DFT results

We ran an independent-particle absorption spectrum (r²SCAN, shifted to HSE06's gap) on triclinic LiBrO3·H2O in P1, triclinic (gap: HSE06, wavelength: 589, thickness: 500) and found that its Abbe coefficient is 37.3.
When Ba(SCN)2 in C2/c (gap: HSE06, wavelength: 589, thickness: 500) is calculated with an independent-particle absorption spectrum (r²SCAN, shifted to HSE06's gap), the Abbe coefficient is 22.8.
We ran an independent-particle absorption spectrum (r²SCAN+rVV10, shifted to HSE06's gap) on monoclinic SrN3Cl in P2_1/m, monoclinic (gap: HSE06, wavelength: 589, thickness: 500) and found that its Abbe coefficient is 31.7.
When monoclinic TiK4SiS6 in Cm, monoclinic (gap: HSE06, wavelength: 589, thickness: 500) is calculated with an independent-particle absorption spectrum (r²SCAN, shifted to HSE06's gap), the Abbe coefficient is 14.1.
When Sn2(BO3)Br in P321 (gap: HSE06, wavelength: 589, thickness: 500) is calculated with an independent-particle absorption spectrum (r²SCAN+rVV10, shifted to HSE06's gap), the Abbe coefficient is 13.0.
We ran an independent-particle absorption spectrum (r²SCAN+rVV10, shifted to G0W0's gap) on monoclinic HfInCl4F in C2/m, monoclinic and found that its Abbe coefficient is 32.8, its spread of the absorption onset energy E_onset between polarisations is 0.32 eV, its absorption coefficient at 230 nm is 8.69 per μm, its birefringence at a wavelength of 230 nm is 0.398, its refractive index at a wavelength of 230 nm is 2.43 and its calculated offset of the absorption edge above Eg is 0.44 eV.
We ran r²SCAN+D4 with independent particles and HSE06's gap on GaSCl in Pnnm and found that its Abbe coefficient is 24.6.
When tetragonal Sr2H2ICl in P4mm, tetragonal (gap: HSE06, wavelength: 1064, thickness: 500) is calculated with an independent-particle absorption spectrum (r²SCAN, shifted to HSE06's gap), the Abbe coefficient is 28.1.
When tetragonal TaRbO2Cl2 in P4/mmm, tetragonal (gap: HSE06, wavelength: 589, thickness: 500) is calculated with an independent-particle absorption spectrum (r²SCAN+rVV10, shifted to HSE06's gap), the Abbe coefficient is 22.9.
We ran an independent-particle absorption spectrum (r²SCAN, shifted to G0W0's gap) on orthorhombic SnTiO4 in Cmmm, orthorhombic and found that its Abbe coefficient is 25.9, its spread of the absorption onset energy E_onset between polarisations is 0.46 eV, its theoretical maximum solar cell efficiency for a film 500 nm thick is 0.0 %, its absorption coefficient at 315 nm is 0.06 per μm, its birefringence at a wavelength of 315 nm is 0.255 and its refractive index at a wavelength of 315 nm is 2.44.
When trigonal BiGeSbO6 in P312, trigonal (gap: HSE06, wavelength: 589, thickness: 500) is calculated with an independent-particle absorption spectrum (r²SCAN, shifted to HSE06's gap), the Abbe coefficient is 25.8.
We ran an independent-particle absorption spectrum (r²SCAN+rVV10, shifted to G0W0's gap) on AlSbO3 in R-3 and found that its Abbe coefficient is 38.0, its spread of the absorption onset energy E_onset between polarisations is 0.02 eV, its theoretical maximum solar cell efficiency for a film 500 nm thick is 0.0 %, its absorption coefficient at 230 nm is 0.00 per μm, its birefringence at a wavelength of 230 nm is 0.226 and its refractive index at a wavelength of 230 nm is 2.23.
When orthorhombic GaTeCl in Pnnm, orthorhombic is calculated with r²SCAN+D4 with independent particles and HSE06's gap, the Abbe coefficient is 10.1.
We ran an independent-particle absorption spectrum (r²SCAN+D4, shifted to HSE06's gap) on orthorhombic WO2Cl2 in Imm2, orthorhombic (remark: on HSE06's gap) and found that its Abbe coefficient is 6.6.
We ran an independent-particle absorption spectrum (r²SCAN, shifted to HSE06's gap) on rhombohedral K3B6O10Cl in R3m, rhombohedral (gap: HSE06, wavelength: 532, thickness: 500) and found that its Abbe coefficient is 72.3.
When rhombohedral BaBC3N3 in R-3c, rhombohedral (gap: HSE06, wavelength: 589, thickness: 500) is calculated with an independent-particle absorption spectrum (r²SCAN, shifted to HSE06's gap), the Abbe coefficient is 7.6.
We ran an independent-particle absorption spectrum (r²SCAN, shifted to HSE06's gap) on KVMoO6 in Cc (gap: HSE06, wavelength: 589, thickness: 500) and found that its Abbe coefficient is 14.4.
When tetragonal MgK2H4 in I4/mmm, tetragonal (gap: HSE06, wavelength: 589, thickness: 500) is calculated with an independent-particle absorption spectrum (r²SCAN+rVV10, shifted to HSE06's gap), the Abbe coefficient is 23.7.
We ran r²SCAN with independent particles and HSE06's gap on calcite-type AlBO3 and found that its Abbe coefficient is 92.9.
When KNbO2F2 in P21/m (gap: HSE06, wavelength: 589, thickness: 500) is calculated with an independent-particle absorption spectrum (r²SCAN+rVV10, shifted to HSE06's gap), the Abbe coefficient is 38.4.
We ran an independent-particle absorption spectrum (r²SCAN, shifted to G0W0's gap) on hexagonal La2O2S (remark: on G0W0's gap) and found that its Abbe coefficient is 36.3, its theoretical maximum solar cell efficiency for a film 500 nm thick is 0.0 %, its absorption coefficient at 315 nm is 0.00 per μm, its birefringence at a wavelength of 315 nm is 0.018 and its refractive index at a wavelength of 315 nm is 2.25. As measured, La2O2S (P-3m1) has a refractive index of 2.21.
When anatase TiO2 in I41/amd is calculated with an independent-particle absorption spectrum (r²SCAN, shifted to G0W0's gap), the Abbe coefficient is 19.3, the spread of the absorption onset energy E_onset between polarisations is 0.62 eV, the theoretical maximum solar cell efficiency for a film 500 nm thick is 0.0 %, the absorption coefficient at 315 nm is 0.00 per μm, the birefringence at a wavelength of 315 nm is 0.203 and the refractive index at a wavelength of 315 nm is 2.84. Experimentally, it has a size of the birefringence of 0.073 (anatase, at 589 nm, uniaxial negative) and a refractive index of 2.6 (anatase, at 589 nm, single listed index).
When CaSn(BO3)2 in R-3 (gap: HSE06, wavelength: 589, thickness: 500) is calculated with an independent-particle absorption spectrum (r²SCAN, shifted to HSE06's gap), the Abbe coefficient is 61.3.
When trigonal Al2TeO6 in P-31m, trigonal is calculated with an independent-particle absorption spectrum (r²SCAN+rVV10, shifted to G0W0's gap), the Abbe coefficient is 59.9, the spread of the absorption onset energy E_onset between polarisations is 0.60 eV, the theoretical maximum solar cell efficiency for a film 500 nm thick is 0.0 %, the absorption coefficient at 230 nm is 6.27 per μm, the birefringence at a wavelength of 230 nm is 0.149 and the refractive index at a wavelength of 230 nm is 2.05.
We ran an independent-particle absorption spectrum (r²SCAN, shifted to G0W0's gap) on rhombohedral TiAlO3I in R-3, rhombohedral and found that its Abbe coefficient is 21.0, its spread of the absorption onset energy E_onset between polarisations is 0.01 eV, its theoretical maximum solar cell efficiency for a film 500 nm thick is 1.4 %, its absorption coefficient at 315 nm is 7.89 per μm, its birefringence at a wavelength of 315 nm is 0.164 and its refractive index at a wavelength of 315 nm is 1.87.
We ran an independent-particle absorption spectrum (r²SCAN, shifted to HSE06's gap) on tetragonal CaSrSi2N4 in I-4, tetragonal (gap: HSE06, wavelength: 589, thickness: 500) and found that its Abbe coefficient is 33.5.
We ran r²SCAN with independent particles and HSE06's gap on tetragonal V2ThCaO8 in I-4m2, tetragonal and found that its Abbe coefficient is 27.2.
We ran an independent-particle absorption spectrum (r²SCAN, shifted to HSE06's gap) on rhombohedral TlAsF6 in R-3, rhombohedral (gap: HSE06, wavelength: 589, thickness: 500) and found that its Abbe coefficient is 49.7.
When tetragonal CdCs2I2Cl2 in I4/mmm, tetragonal (gap: HSE06, wavelength: 589, thickness: 500) is calculated with an independent-particle absorption spectrum (r²SCAN+rVV10, shifted to HSE06's gap), the Abbe coefficient is 22.7.